Computed values

cubic CoSi2 (Fm-3m), Ni at an interstitial site (Ni_i) by r2SCAN (remark: not checked against measurements) => formation energy relative to that of Ni's most stable site (extreme Co-rich limit, where a native defect costs no energy) 0.41 eV, formation energy relative to that of Ni's most stable site (extreme Si-rich limit, where a native defect costs no energy) 1.34 eV, formation energy relative to that of Ni's most stable site (chemical potentials midway between their two extremes) 0.88 eV
cubic RuAl (Pm-3m), Ni-on-Ru substitution (Ni_Ru) by RPBE (remark: not checked against measurements) => formation energy relative to that of Ni's most stable site (extreme Ru-rich limit, where a native defect costs no energy) 0.00 eV, formation energy relative to that of Ni's most stable site (extreme Al-rich limit, where a native defect costs no energy) 0.00 eV, formation energy relative to that of Ni's most stable site (chemical potentials midway between their two extremes) 0.00 eV
Ru2Al3 (I4/mmm), Ni on Ru's site by PBEsol (remark: not checked against measurements) => formation energy relative to that of Ni's most stable site (extreme Ru-rich limit, where a native defect costs no energy) 0.93 eV, formation energy relative to that of Ni's most stable site (extreme Al-rich limit, where a native defect costs no energy) 0.00 eV, formation energy relative to that of Ni's most stable site (chemical potentials midway between their two extremes) 0.00 eV
cubic CoSi (P2_13), Ni-on-Co substitution (Ni_Co) by RPBE (remark: not checked against measurements) => formation energy relative to that of Ni's most stable site (extreme Co-rich limit, where a native defect costs no energy) 0.37 eV, formation energy relative to that of Ni's most stable site (extreme Si-rich limit, where a native defect costs no energy) 0.00 eV, formation energy relative to that of Ni's most stable site (chemical potentials midway between their two extremes) 0.00 eV
tetragonal Al3Zr (I4/mmm), Ni-on-Al substitution (Ni_Al), the 4e Al site, D023 structure by r2SCAN (remark: not checked against measurements) => formation energy relative to that of Ni's most stable site (extreme Al-rich limit, where a native defect costs no energy) 1.32 eV, formation energy relative to that of Ni's most stable site (extreme Zr-rich limit, where a native defect costs no energy) 0.39 eV, formation energy relative to that of Ni's most stable site (chemical potentials midway between their two extremes) 0.39 eV
hexagonal NbSi2 (P6_222), Ni-on-Nb substitution (Ni_Nb) by r2SCAN (remark: not checked against measurements) => formation energy relative to that of Ni's most stable site (extreme Nb-rich limit, where a native defect costs no energy) 3.63 eV, formation energy relative to that of Ni's most stable site (extreme Si-rich limit, where a native defect costs no energy) 0.00 eV, formation energy relative to that of Ni's most stable site (chemical potentials midway between their two extremes) 0.22 eV
RhSi (Pnma), Ni on Rh's site by r2SCAN (remark: not checked against measurements) => formation energy relative to that of Ni's most stable site (extreme Rh-rich limit, where a native defect costs no energy) 1.50 eV, formation energy relative to that of Ni's most stable site (extreme Si-rich limit, where a native defect costs no energy) 0.00 eV, formation energy relative to that of Ni's most stable site (chemical potentials midway between their two extremes) 0.00 eV
CuAl (C2/m), Ni on Al's site, the 4i Al site whose nearest neighbor is Cu at 2.50 Å, cell with β = 125° by r2SCAN (remark: not checked against measurements) => formation energy relative to that of Ni's most stable site (extreme Cu-rich limit, where a native defect costs no energy) 1.62 eV, formation energy relative to that of Ni's most stable site (extreme Al-rich limit, where a native defect costs no energy) 2.52 eV, formation energy relative to that of Ni's most stable site (chemical potentials midway between their two extremes) 2.07 eV
tetragonal Al3Ti (I4/mmm), Ni-on-Al substitution (Ni_Al), the 4d Al site, D022 structure by r2SCAN (remark: not checked against measurements) => formation energy relative to that of Ni's most stable site (extreme Al-rich limit, where a native defect costs no energy) 1.57 eV, formation energy relative to that of Ni's most stable site (extreme Ti-rich limit, where a native defect costs no energy) 0.00 eV, formation energy relative to that of Ni's most stable site (chemical potentials midway between their two extremes) 0.25 eV
cubic Al3Sc (Pm-3m), Ni-on-Al substitution (Ni_Al) by PBEsol (remark: not checked against measurements) => formation energy relative to that of Ni's most stable site (extreme Al-rich limit, where a native defect costs no energy) 0.38 eV, formation energy relative to that of Ni's most stable site (extreme Sc-rich limit, where a native defect costs no energy) 0.00 eV, formation energy relative to that of Ni's most stable site (chemical potentials midway between their two extremes) 0.00 eV
tetragonal CuAl2 (I4/mcm), Ni-on-Cu substitution (Ni_Cu) by PBEsol (remark: not checked against measurements) => formation energy relative to that of Ni's most stable site (extreme Cu-rich limit, where a native defect costs no energy) 0.00 eV, formation energy relative to that of Ni's most stable site (extreme Al-rich limit, where a native defect costs no energy) 0.00 eV, formation energy relative to that of Ni's most stable site (chemical potentials midway between their two extremes) 0.00 eV
TaSi2 (P6222), Ni on Ta's site by PBEsol (remark: not checked against measurements) => formation energy relative to that of Ni's most stable site (extreme Ta-rich limit, where a native defect costs no energy) 3.76 eV, formation energy relative to that of Ni's most stable site (extreme Si-rich limit, where a native defect costs no energy) 0.00 eV, formation energy relative to that of Ni's most stable site (chemical potentials midway between their two extremes) 0.65 eV
cubic RuSi (Pm-3m), Ni-on-Ru substitution (Ni_Ru) by RPBE (remark: not checked against measurements) => formation energy relative to that of Ni's most stable site (extreme Ru-rich limit, where a native defect costs no energy) 0.28 eV, formation energy relative to that of Ni's most stable site (extreme Si-rich limit, where a native defect costs no energy) 0.00 eV, formation energy relative to that of Ni's most stable site (chemical potentials midway between their two extremes) 0.00 eV
orthorhombic PtSi (Pnma), Ni-on-Si substitution (Ni_Si) by RPBE (remark: not checked against measurements; the crystal distorts easily, so it may depend on the cell) => formation energy relative to that of Ni's most stable site (extreme Pt-rich limit, where a native defect costs no energy) 0.59 eV, formation energy relative to that of Ni's most stable site (extreme Si-rich limit, where a native defect costs no energy) 1.74 eV, formation energy relative to that of Ni's most stable site (chemical potentials midway between their two extremes) 1.16 eV